First-principles data

## Ta3Nb5N8 (space group Pm), at 16 GPa
DFT-PBE results
theoretical E_gap: 0.00 eV

## KO3Ta (space group #160)
PBE0@PBE results
theoretical E_gap: 4.71 eV
observed: KO3Ta (perovskite): band gap = 3.5 eV (indirect)